Computed values

compound  space group  case  theory  remark  near-Fermi-level density of states (DOS, window half-width ≈ 0.4 eV) [states/eV per atom]
Ba2CuO4  No. 139  Co-on-Cu substitution, 1-in-5 replacement  hybrid DFT (HSE06)  doubtful: the cells may differ in a second way, such as a distortion that only some of them made, so their differences needn't come from the stated change  0.114
Hf2MnB2  P4/mbm  Re substituting for Mn, 1 in 6  HSEsol  -  0.249
NbRh  P4/mmm  Pd substituting for Rh, 25% Pd  DFT (r2SCAN)  -  0.789
La6In2CO  No. 225  Zn-on-In substitution, 1-in-8 replacement  HSE12  -  0.399